Simulation summary

Calculations on an O atom (of a hydroxyl; neighbours Ga at 1.89 Å (which has 4 O), In at 2.35 Å (6 O), Zn at 2.38 Å (5 O); H at 0.970 Å; 0.97 Å from the defect) at interstitial H (charge +1; as a hydroxyl; nearest metals Ga at 2.4 Å, In at 2.7 Å, Ga at 3.0 Å, Zn at 3.1 Å and Ga at 3.4 Å) in amorphous oxide with a metal composition of In:Ga:Zn = 1:4:1 (spectral broadening 1 eV, measured ZnO peak used as the energy calibration standard) with r2SCAN with half a core hole (remark: not checked against measurements; a learned potential made the glass) yield a peak cross-section of the O K-edge absorption (1st of 3 peaks) of 1.43 Mb, a peak cross-section of the O K-edge absorption (2nd of 3 peaks) of 1.10 Mb and a peak cross-section of the O K-edge absorption (3rd of 3 peaks) of 0.66 Mb. Calculations on 3.0×10²¹ cm⁻³ Mn-doped SiC (polytype 4H, P63mc, Si-site dopant fraction 6.25%) (neutral dopants periodically arranged on quasi-cubic sites (4 C neighbors, symmetry 3m), undoped lattice constants from r2SCAN, SOC omitted) with LAK on r2SCAN geometries (remark: not checked against measurements; another form is close in energy, and other methods may prefer it) yield a shift on doping of the lowest level into which the valence band edge splits (majority spin) of -0.178 eV, a spectral weight of the lowest level into which the valence band edge splits (majority spin) of 75 %, a shift on doping of the second-lowest level into which the valence band edge splits (majority spin) of 2.099 eV and a spectral weight of the second-lowest level into which the valence band edge splits (majority spin) of 11 %. Calculations on a free-standing ZrO<sub>2</sub> slab (parent phase: tetragonal P42/nmc, orientation: (110), cation layers: 6) (indices referred to a 3.6 × 3.6 × 5.2 Å cell, 2 O adsorbed as peroxide per 26 Å² surface cell on each side) with HSE06 on r2SCAN+rVV10 geometries (remark: not checked against measurements; it may have no barrier to the lower form; only metastable) yield a surface energy (mean of both faces, relative to the crystal and free O2 at 0 K) of 1.98 J/m², an energy relative to the bulk monoclinic (P21/c) phase and free O2 at 0 K of 641.1 meV per cation and a magnitude of the difference between its faces' vacuum levels of 0.01 eV. Calculations on the equilibrium [Ru(C<sub>6</sub>H<sub>4</sub>O<sub>2</sub>)<sub>2</sub>(H<sub>2</sub>O)<sub>2</sub>]⁻ + C<sub>6</sub>H<sub>4</sub>O<sub>2</sub>²⁻ ⇌ [Ru(C<sub>6</sub>H<sub>4</sub>O<sub>2</sub>)<sub>3</sub>]³⁻ + 2 H<sub>2</sub>O in aqueous solution (ligand, in any protonation state: catecholate) with ωB97M-V/SMD//B3LYP-D4 with no outer waters (remark: this method missed its lab check; the method's mean absolute error on like measurements is 9.3 log units) yield a log10 of the binding constant at 25 °C of 20.2 and a standard Gibbs energy of reaction at 25 °C of -115.1 kJ/mol.